Computed values

PET-OMat-S (machine-learned potential) gives SnSi5Ge10 [Imm2] a K_0 of 62 GPa. HSE06 gives an AlH3(11-20) slab [R-3c, No. 167] (6.6 Å film) a VBM depth below vacuum of 6.97 eV. PBEsol predicts that a FeCo2Pt(110) slab [Pmmm, No. 47] (6.3 Å film) has an average nearest-neighbour interatomic distance of 2.455 Å, an extent of the slab's atomic coordinates along the surface normal of 4.212 Å and a shortest interatomic contact of 2.356 Å. LDA predicts that the (001) surface of MgPb [Pmma] (16.0 Å film) (remark: doubtful: it includes the strain energy of another functional's geometry) has a γ_surf of 0.57 J/m². PBEsol predicts that a LaCuSb2(100) slab [P4/nmm, No. 129] (8.7 Å film) has a γ_surf of 0.92 J/m². PBEsol gives an ordered MoAs0.5P0.5(100) slab [Pmn2_1, No. 31] (4.9 Å film) an average nearest-neighbour interatomic distance of 2.418 Å, an extent of the slab's atomic coordinates along the surface normal of 3.575 Å and a shortest interatomic contact of 2.337 Å. PBEsol predicts that a zinc-blende InN(110) slab (10.6 Å film) has a γ_surf of 1.46 J/m². PBEsol predicts that a V_Ga^0 center (next to 1 As, 1 P and 2 Sb) in Ga7P4As2Sb [P1, No. 1] (28-atom cell) has an average displacement of first-nearest-neighbor atoms away from the defect site of -0.361 Å and a maximum atomic displacement in the host lattice of 0.636 Å. PBEsol gives the (010) surface of InGaAlAs3 [Imm2] (4.1 Å film) an electron affinity (EA) of 3.90 eV. r2SCAN gives the (11-20) surface of CdGa4As4S [R3m] (8.0 Å film) an electron affinity (EA) of 3.80 eV. r²SCAN+rVV10 gives the (100) surface of YRh2Ge2 [I4/mmm] (4.1 Å film) a work function Φ of 4.48 eV. PBE predicts that an In3NPAs(100) slab [Imm2, No. 44] (6.0 Å film) has a calculated band gap E_g of 0.00 eV.